1. Ge dangling bond (backed by three Si) with added F near the interface of SiO2 on relaxed Si0.75Ge0.25(001), 0.6 Å into the Si0.75Ge0.25 from interface 2: HISS (remark: one site in one model; the site was built around H, so may be tight; a lower structure may be missing; not checked against measurements) passivation reaction energy (negative if exothermic) exchanging atoms with F2 molecules (Fermi level at mid-gap of Si0.75Ge0.25) -3.95 eV, passivation reaction energy (negative if exothermic) from HF, releasing 1/2 H2 (Fermi level at mid-gap of Si0.75Ge0.25) -0.91 eV
2. Si dangling bond with three N back-bonds plus an added F atom near the interface between Si₃N₄ and the polar faces of GaN, 5.1 Å into the amorphous Si3N4 from interface 2, the N face, (000-1), of GaN against Si3N4: HISS (remark: one site in one model; the site was built around H, so may be tight; a lower structure may be missing; not checked against measurements) passivation reaction energy (negative if exothermic) exchanging atoms with F2 molecules (Fermi level at mid-gap of GaN) -6.03 eV, passivation reaction energy (negative if exothermic) from HF, releasing 1/2 H2 (Fermi level at mid-gap of GaN) -2.99 eV
3. complex of one oxygen vacancy and 2 fluorine atoms near the a-ZrO₂/a-SiO₂ interface, 0.3 Å into the amorphous ZrO2 from interface 1: HISS (remark: one site in one model; a lower structure may be missing; not checked against measurements) passivation reaction energy (negative if exothermic) exchanging atoms with F2 molecules (Fermi level at mid-gap of amorphous ZrO2) -8.01 eV, passivation reaction energy (negative if exothermic) from 2 HF, releasing H2 (Fermi level at mid-gap of amorphous ZrO2) -1.93 eV
4. O vacancy decorated with 2 F atoms in the interfacial region of amorphous Al₂O₃ on monolayer MoS₂, 1.5 Å into the amorphous Al2O3 from interface 1: HSE06+D3(BJ) (remark: one site in one model; includes a wider rearrangement of the stack; a lower structure may be missing; not checked against measurements) passivation reaction energy (negative if exothermic) exchanging atoms with F2 molecules (Fermi level at mid-gap of monolayer MoS2) -7.31 eV, passivation reaction energy (negative if exothermic) from 2 HF, releasing H2 (Fermi level at mid-gap of monolayer MoS2) -1.50 eV